Calculations on a Cl atom (in BCl2; bonded to B; one of 2 alike) of the adsorbed product of the step O-H* + BCl3 → O-BCl2* + HCl on α-cristobalite SiO2(101) with 4.9 single silanols per nm² (coverage 0.61 per nm²) with PBEsol ΔSCF on r²SCAN+rVV10 geometries (remark: its lab check passed, but had no case like this; the product may have lower forms) yield a Cl 2p3/2 core-electron binding energy (CEBE) from the adsorbate-free substrate's vacuum level on a scale anchored to one measured line of 205.88 eV.